Computed values

We ran HSE06 on r2SCAN geometries on a Zn atom (bonded to 4 O; 2.55 Å from the defect) at an O vacancy (charge +2; the missing O was bonded to 3 In and 1 Zn; nearest metals In at 2.1 Å, In at 2.4 Å, Zn at 2.5 Å, In at 2.8 Å and Zn at 3.1 Å) in amorphous In-Ga-Zn-O (In:Ga:Zn = 2:1:1) (remark: such values missed their lab check; a learned potential made the glass; includes a lasting rearrangement of the glass) and found that its C_Q(⁶⁷Zn) is -23.3 MHz.
We ran HSE06 on r2SCAN geometries on a Zn atom (bonded to 4 O at 1.89 to 2.01 Å) (the lower in coupling of 2 such) in amorphous InGaZnO4 (a-InGaZnO4) (defect-free, melt-quenched sample 6) (remark: such values missed their lab check; a learned potential made the glass) and found that its C_Q(⁶⁷Zn) is -22.6 MHz.
When a Zn atom (bonded to 4 O at 1.93 to 2.02 Å) in amorphous In-Ga-Zn oxide (In:Ga:Zn = 4:2:3) (defect-free, quenched sample 3) is calculated with HSE06 on r2SCAN geometries (remark: such values missed their lab check; a learned potential made the glass), the C_Q(⁶⁷Zn) is 34.2 MHz.
When a Zn atom (bonded to 5 O at 1.94 to 2.26 Å) in amorphous oxide of In and Zn in the atomic ratio 2:1 (defect-free, melt-quenched sample 1) is calculated with HSE06 on r2SCAN geometries (remark: such values missed their lab check; a learned potential made the glass), the C_Q(⁶⁷Zn) is 21.9 MHz.
When a Zn atom (bonded to 5 O; to 4 O without the defect; 3.87 Å from the defect) at an O vacancy (charge 0; the missing O was bonded to 1 In and 3 Zn; nearest metals In at 1.9 Å, Zn at 2.0 Å, Zn at 2.5 Å, Zn at 2.6 Å and Zn at 3.3 Å) in amorphous oxide of In and Zn in the atomic ratio 1:2 is calculated with LAK on r2SCAN geometries (remark: such values missed their lab check; a learned potential made the glass; the structure isn't a minimum in HSE06; includes a lasting rearrangement of the glass), the C_Q(⁶⁷Zn) is 9.8 MHz.
We ran LAK on r2SCAN geometries on a Zn atom (bonded to 4 O; to 6 O without the defect; 3.44 Å from the defect) at an O vacancy holding one H (charge -1; as H on metal; the missing O was bonded to 2 In, 1 Ga and 1 Zn; nearest metals In at 2.0 Å, Zn at 2.0 Å, Ga at 2.5 Å, In at 2.6 Å and Zn at 3.1 Å) in amorphous In-Ga-Zn-O (In:Ga:Zn = 1:3:6) (remark: such values missed their lab check; a learned potential made the glass; the structure isn't a minimum in HSE06; metals trap two of the electrons, and in HSE06 such forms are almost never as stable as charge +1; includes a lasting rearrangement of the glass) and found that its C_Q(⁶⁷Zn) is -17.3 MHz.
When a Zn atom (bonded to 4 O; 2.89 Å from the defect) at an O vacancy (charge +2; the missing O was bonded to 2 In and 1 Zn; nearest metals In at 2.6 Å, In at 2.6 Å, Zn at 2.9 Å, Ga at 3.1 Å and In at 3.5 Å) in amorphous In-Ga-Zn-O (In:Ga:Zn = 3:1:1) is calculated with LAK on r2SCAN geometries (remark: such values missed their lab check; a learned potential made the glass; includes a lasting rearrangement of the glass), the C_Q(⁶⁷Zn) is -19.8 MHz.
We ran r2SCAN with semicore states on a Zn atom (bonded to 5 O at 1.99 to 2.28 Å) in amorphous In-Ga-Zn oxide (In:Ga:Zn = 5:1:3) (defect-free, quenched sample 1) (remark: such values missed their lab check; a learned potential made the glass) and found that its C_Q(⁶⁷Zn) is 18.1 MHz.
We ran r2SCAN on a Zn atom (bonded to 4 O; 3.95 Å from the defect) at interstitial H (charge +1; as a hydroxyl; nearest metals Zn at 2.4 Å, Zn at 2.5 Å, Zn at 2.6 Å, In at 2.7 Å and Zn at 2.8 Å) in amorphous oxide of In and Zn in the atomic ratio 1:3 (remark: such values missed their lab check; a learned potential made the glass; includes a lasting rearrangement of the glass) and found that its C_Q(⁶⁷Zn) is -13.0 MHz and its quadrupolar asymmetry parameter ηQ is 0.54.
When a Zn atom (bonded to 5 O; 3.63 Å from the defect) at an O vacancy (charge +2; the missing O was bonded to 2 In, 1 Ga and 1 Zn; nearest metals In at 1.9 Å, Zn at 2.0 Å, Ga at 2.4 Å, In at 2.6 Å and Zn at 3.2 Å) in amorphous In-Ga-Zn oxide (In:Ga:Zn = 1:1:4) is calculated with HSE06 on r2SCAN geometries (remark: such values missed their lab check; a learned potential made the glass), the C_Q(⁶⁷Zn) is 23.4 MHz.
We ran LAK on r2SCAN geometries on a Zn atom (bonded to 4 O; 2.93 Å from the defect) at an O vacancy (charge +2; the missing O was bonded to 3 In; nearest metals In at 2.1 Å, In at 2.3 Å, In at 2.9 Å, Zn at 2.9 Å and Zn at 3.1 Å) in amorphous oxide of In and Zn in the atomic ratio 1:5 (remark: such values missed their lab check; a learned potential made the glass; includes a lasting rearrangement of the glass) and found that its C_Q(⁶⁷Zn) is -21.6 MHz.
We ran LAK on r2SCAN geometries on a Zn atom (bonded to 4 O; 4.00 Å from the defect) (the higher in coupling of 2 such) at an O vacancy holding one H (charge -1; as H on metal; the missing O was bonded to 1 Ga and 3 Zn; nearest metals Zn at 1.4 Å, Zn at 1.9 Å, Zn at 2.0 Å, Ga at 2.3 Å and Zn at 3.3 Å) in amorphous Ga-Zn oxide (Ga:Zn = 1:5) (remark: such values missed their lab check; a learned potential made the glass; it may ionize in a larger cell; metals trap two of the electrons, and in HSE06 such forms are almost never as stable as charge +1) and found that its C_Q(⁶⁷Zn) is 27.6 MHz.
When a Zn atom (bonded to 4 O at 1.94 to 2.06 Å) in amorphous In-Ga-Zn-O (In:Ga:Zn = 1:3:2) (defect-free, melt-quenched sample 1) is calculated with HSE06 on r2SCAN geometries (remark: such values missed their lab check; a learned potential made the glass), the C_Q(⁶⁷Zn) is 19.5 MHz.
We ran r2SCAN on a Zn atom (bonded to 4 O; 2.56 Å from the defect) at an O vacancy (charge +2; the missing O was bonded to 2 In and 2 Zn; nearest metals In at 2.5 Å, Zn at 2.6 Å, Zn at 2.6 Å, Zn at 2.6 Å and In at 2.7 Å) in amorphous In-Ga-Zn-O (In:Ga:Zn = 5:1:6) (remark: such values missed their lab check; a learned potential made the glass) and found that its C_Q(⁶⁷Zn) is 13.7 MHz and its quadrupolar asymmetry parameter ηQ is 0.35.
When a Zn atom (bonded to 4 O; 3.44 Å from the defect) at an O vacancy holding two H (charge 0; as two H on metals; the missing O was bonded to 3 In and 1 Zn; nearest metals In at 2.1 Å, Zn at 2.3 Å, In at 2.5 Å, In at 2.6 Å and Zn at 3.4 Å) in amorphous In-Ga-Zn oxide (In:Ga:Zn = 1:1:2) is calculated with r2SCAN (remark: such values missed their lab check; a learned potential made the glass; includes a lasting rearrangement of the glass), the C_Q(⁶⁷Zn) is -16.4 MHz and the quadrupolar asymmetry parameter ηQ is 0.64.
When a Zn atom (neighbours O at 1.90, 2.01 and 2.03 Å; H at 1.57 Å; nearest metal Zn at 2.79 Å; 1.57 Å from the defect) at an O vacancy holding one H (charge -1; as H on metal; the missing O was bonded to 1 In, 1 Ga and 2 Zn; nearest metals Ga at 1.5 Å, In at 1.9 Å, Zn at 2.2 Å, In at 3.0 Å and In at 3.6 Å) in amorphous In-Ga-Zn-O (In:Ga:Zn = 2:1:2) is calculated with r2SCAN (remark: such values missed their lab check; a learned potential made the glass; metals trap two of the electrons, and in HSE06 such forms are almost never as stable as charge +1), the C_Q(⁶⁷Zn) is 29.4 MHz and the quadrupolar asymmetry parameter ηQ is 0.15.
When a Zn atom (bonded to 4 O; 3.92 Å from the defect) at interstitial H (charge +1; as a hydroxyl; nearest metals Ga at 2.4 Å, Zn at 2.5 Å, Zn at 2.6 Å, Ga at 2.8 Å and Zn at 3.1 Å) in amorphous oxide of Ga and Zn in the atomic ratio 1:2 is calculated with r2SCAN (remark: such values missed their lab check; a learned potential made the glass), the C_Q(⁶⁷Zn) is 19.2 MHz and the quadrupolar asymmetry parameter ηQ is 0.44.
We ran LAK on r2SCAN geometries on a Zn atom (bonded to 4 O; 2.74 Å from the defect) at interstitial H (charge -1; as H on metal; nearest metals In at 1.8 Å, Zn at 2.3 Å, Zn at 2.7 Å, Zn at 2.9 Å and Zn at 3.0 Å) in amorphous oxide of In and Zn in the atomic ratio 1:1 (remark: such values missed their lab check; a learned potential made the glass; usually not the lowest form at this charge; includes a lasting rearrangement of the glass) and found that its C_Q(⁶⁷Zn) is 14.0 MHz.